DFT results

* Pt1 Pu2 (001) [Pnma], d_slab = 9.2 Å: LDA net spin moment 3.83 μ_B/atom
* S1 Se1 Zr1 [P6₃mc], Te dopant on a S site, sublattice concentration 1/8: r2SCAN+D3(BJ) unit-cell edge length a 3.752 angstrom, cell parameter along the c axis 12.42 angstrom, average of the 3 shortest interatomic distances from the doping site 2.887 angstrom, relative change in mean atomic volume 3.173 %
* Ba2MgF6 [P-3m1]: HSE06 calculated band gap 9.54 eV
* Ga1 Ge1 Nb4 (101) [P4/mcc], d_slab = 4.0 Å: PBEsol surface energy 2.17 J m⁻²
* In8TeSeS2 [Cm]: MS-B86bl (remark: doubtful: it includes the strain energy of another functional's geometry) mixing enthalpy with respect to C2/m In₄TeS and C2/m In₄SeS 2.287 meV atom⁻¹
* Li2InGaSe4 [I-4]: LDA calculated width of the largest electronic gap close to E_F 1.723 eV, calculated gap between the highest occupied and lowest unoccupied levels 1.723 eV
* Pt1 Ru6 (11-20) [R-3m], d_slab = 5.4 Å: r2SCAN average distance from each atom to its closest neighbor 2.525 angstrom, distance between the top and bottom atomic planes of the slab 4.008 angstrom, separation of the closest pair of atoms 2.465 angstrom
* Ba1 Ca2 Mg1 [P4/mmm], Cu dopant on a Mg site, sublattice concentration 1/8: r2SCAN substitution energy 0.45 eV
* Ag12 Au2 In5 [C2/m]: PBEsol separation of the closest pair of atoms 2.748 angstrom
* C4 Mo1 Ti6 V1 [R3m]: HSE12s DOS within ~0.4 eV of E_F 0.549 states/eV per atom
* ordered Mo₀.₇₅W₀.₂₅Pt₂ [Immm]: PBEsol E_f -0.20 eV per atom
* Al2 Cu1 La1 Ni1 [P4/nmm]: PBEsol E_f -0.44 eV per atom
* BaMg2Au4Zn [R-3m]: PET-OMAD-S (machine-learned potential) E_f -0.49 eV per atom
* InCrBF6 [P1], O substituting for F (site 4 of 6), 16.7% O: r2SCAN unit-cell edge length a 4.704 angstrom, b lattice parameter 5.181 angstrom, cell parameter along the c axis 5.059 angstrom, mean dopant–nearest-neighbour distance 1.380 angstrom, relative change in mean atomic volume -19.14 %
* YGaAl2 [P4/mmm], neutral Al vacancy, 32-atom cell: BEEF-vdW DOS within ~0.4 eV of E_F 0.344 states/eV per atom
* Al2 Ga2 N1 P3 [Pm], Cd dopant on an Al site (site 1 of 4), sublattice concentration 1/8: PET-OMAD-S+D3(BJ) (machine-learned potential) substitution energy 2.22 eV
* CoNiSnSb [Pmma]: r2SCAN K_0 134 GPa
* Co1 Mo1 Nb2 (110) [Fm-3m], d_slab = 8.8 Å: rev-vdW-DF2 net spin moment 0.14 μ_B/atom
* Co1 Fe3 Mn4 Ni4 Pd4 [P2/m]: PET-OMat-S (machine-learned potential) average volume per atom 12.8 A^3/atom
* H4 Pd1 Rb2 [I4/mmm]: PBEsol E_f -0.31 eV per atom
* Ba2 O6 Sc1 Sn1 [P4/mmm]: PBEsol average volume per atom 14.2 A^3/atom
* Nb1 O6 Sc1 Sr2 [C2/m], neutral vacancy on the Sr sublattice, 30 atoms per supercell: HSE06 calculated width of the largest electronic gap close to E_F 3.569 eV, calculated gap between the highest occupied and lowest unoccupied levels 0.000 eV, total spin moment m_s of the cell 2 Bohr magnetons, maximum spin magnetic moment on a single atom 0.528 Bohr magnetons
* YSc2Pd4Zn [R-3m], La substituting for Y, 1 in 4: BEEF-vdW (remark: doubtful: it includes the strain energy of another functional's geometry) substitution energy 0.45 eV
* Ag1 Cu2 P1 S4 [Pmn2₁], Pt dopant on a Cu site, sublattice concentration 1/8: r2SCAN (remark: doubtful: a label or description may not fit the structure that was computed) average of the 4 shortest interatomic distances from the doping site 2.471 angstrom
* Ag2 Cu5 (10-11) [R-3m], d_slab = 11.5 Å: PBEsol DOS within ~0.2 eV of E_F 0.311 states/eV per atom
* ordered PtSe₀.₅STe₀.₅ [P1]: rVV10 DOS within ~0.4 eV of E_F 0.279 states/eV per atom, mixing enthalpy with respect to Cm Pt₂Se₃Te and Cm Pt₂S₃Te 6.172 meV atom⁻¹
* Ga2 In5 P1 Sb6 [Cm], neutral vacancy on the Ga sublattice (site 1 of 2), 42-atom supercell, referenced to the pure elements: SevenNet-0 (machine-learned potential) energy of formation 1.36 eV
* Co1 Sn2 Zr6 [P-62m], Hf dopant on a Zr site (13-fold site), sublattice concentration 1/18: WC (remark: doubtful: it includes the strain energy of another functional's geometry) substitution energy 0.21 eV
* TaMoCN [P-3m1]: MVS DOS within ~0.4 eV of E_F 0.287 states/eV per atom
* Co1 Ge2 Hf3 (100) [Pnma], d_slab = 5.3 Å: HSE06 (remark: doubtful: it includes the strain energy of another functional's geometry) surface energy 1.94 J m⁻²
* B-type Y₂O₃, H dopant on an O site (site 5 of 5), sublattice concentration 1/18: HSE06 unit-cell edge length a 13.75 angstrom, b lattice parameter 3.544 angstrom, cell parameter along the c axis 8.615 angstrom, average of the 5 shortest interatomic distances from the doping site 2.488 angstrom, relative change in mean atomic volume 0.417 %
* Cu2 Gd1 O8 Y3 [Amm2]: HSE06 (remark: doubtful) maximum spin magnetic moment on a single atom 6.840 Bohr magnetons